First-principles data

The reaction Ru(tmm)(CO)3 → Ru(tmm)(CO)2* + CO (Ru(tmm)(CO)3 = tricarbonyl(trimethylenemethane)ruthenium) at a full inhibitor layer of (dimethylamino)trimethylsilane (bound by SiMe3(NMe2) → SiC3H9* + C2H6N*; 0.7 per nm²) on dried amorphous SiO₂ surface exposing strained Si sites (free OH density 1.4 nm⁻²) (1.45 nm² cell) was studied in rev-vdW-DF2//r2SCAN+rVV10 (remark: not checked against measurements; one patch of a glass that a learned potential made; the slab has a lower form), where its transition-state energy (relative to the separated reactants) equals 0.98 eV, its activation barrier (from the adsorbed state) equals 1.56 eV, its shift of the transition-state energy by the inhibitor (inhibited less uninhibited surface, each at its best site) equals -0.31 eV, its reaction energy (from the separated reactants to the adsorbed products) equals 0.77 eV and its reaction energy (from the separated reactants to the separated products) equals 0.94 eV.